Q: What does HSE06 give for NbVCo2 (space group P4/mmm, #123) (remark: doubtful: it includes the strain energy of another functional's geometry)?
A: The formation energy from the elements is -0.1 eV/atom.

Q: What does HSE06 give for Na2ScAgCl6 (space group R3)?
A: The computed largest spacing between adjacent energy levels near the Fermi level is 4.635 eV and the computed HOMO-LUMO energy gap ΔE_HL is 4.635 eV.

Task: estimate the MS-PBEl result for aluminum at the tin position (Al_Sn) (next to 3 Ge and 1 Si) in Sn2Ge7Si3 (space group Cm, #8) (1 in 6).
Answer: computed HOMO-LUMO energy gap ΔE_HL 0.000 eV

Task: estimate the PBEsol result for Ca4Pt4SiGe3 (space group R3).
Answer: volume per atom 22 Å^3/atom

Q: What does HSE06 give for the IrCo2AgAl4(11-20) surface (space group R-3m, #166) (6.3 Å film)?
A: The work function Φ is 4.9 eV.

Task: estimate the r2SCAN+rVV10 result for the (10-10) surface of TiNi2 (space group P63/mmc) (4.1 Å film).
Answer: work function Φ 4.1 eV

Task: estimate the HSE06 result for a (100) film of ScAlGe (about 8 Å thick (on the ordered crystal's own axes), with In for the outermost Al).
Answer: computed electronic band gap 0.0 eV

Task: estimate the r2SCAN+SOC result for neutral interstitial mercury (Hg_i) in Fr2HgF6 (space group Fm-3m, #225) (36-atom cell, from the pure elements).
Answer: energy of formation -5.7 eV

Task: estimate the rev-vdW-DF2 result for Zr2IrCo3 (space group R-3m, #166).
Answer: mean density of states in a window of roughly ±0.4 eV centred on E_F 1.243 states/eV per atom

Task: estimate the r2SCAN result for CsAg2BrCl2 (space group Cmcm, #63).
Answer: formation energy from the elements -1.1 eV/atom

Task: estimate the r2SCAN+SOC result for a neutral vacant gallium site (Va_Ga) in MgLaCuGa (space group F-43m, #216) (32-atom cell).
Answer: mean density of states in a window of roughly ±0.4 eV centred on E_F 0.443 states/eV per atom

Q: What does vdW-DF-cx give for the Ag2PdSnF8(110) surface (space group P-1, #2) (11.2 Å film) (remark: doubtful: it includes the strain energy of another functional's geometry)?
A: The surface energy γ is 0.3 J m⁻².